Simulation summary

gaseous Mg(allyl) (name: (allyl)magnesium) was studied in binary-encounter-Bethe (BEB) theory on Hartree-Fock orbitals with an ωB97M-V threshold (remark: this method missed its lab check), where its peak total electron-impact ionization cross section equals 11.1 Å².
Ca on the Ga site adjacent to a Ga self-interstitial (Ca_Ga–Ga_i) in monoclinic Ga2O3 (charge +1, spin 1/2, on the Ga site with 6 O at a mean 2.00 Å, about C1 symmetry, nucleus: Ga with 4 O at 1.86 to 1.93 Å and 1 Ga at 2.47 Å, part of the defect, 2.47 Å from the atom with the most spin) was studied in hybrid DFT (HSE06) (remark: this charge is never the stable one; the isotropic part lacks core polarization), where its isotropic ⁶⁹Ga hyperfine coupling a equals 1037 MHz and its axial ⁶⁹Ga hyperfine coupling b (A∥ = a + 2b) equals 50.0 MHz.